Compound & System & Theory & Remark & Isotropic part of the ¹¹⁵In hyperfine tensor [MHz] & Principal ¹¹⁵In hyperfine coupling constant of least magnitude [MHz] & ¹¹⁵In hyperfine interaction along the principal axis of second-strongest coupling [MHz] & Principal ¹¹⁵In hyperfine coupling constant of greatest magnitude [MHz] \\
\hline
low-density amorphous InGaZnO$_4$ (5.53 g/cm³) & In atom (neighbours O at 2.12, 2.14, 2.16, 2.17 and 2.32 Å; nearest metal Zn at 3.07 Å; 5.14 Å from the defect) at an O vacancy with one H 2.6 Å away (charge 0; as H on metal; the missing O was bonded to 4 In; the metals nearest to the vacant site are In at 2.1 Å, In at 2.2 Å, In at 2.6 Å, In at 2.7 Å and Ga at 3.6 Å) & r2SCAN & not checked against measurements; a learned potential made the glass; this method's Ga and In couplings were 30 to 70% too small in two measured radicals; the isotropic part lacks core polarization; this form is never the stable one in HSE06 & 15.7 & 15.0 & 15.5 & 16.7 \\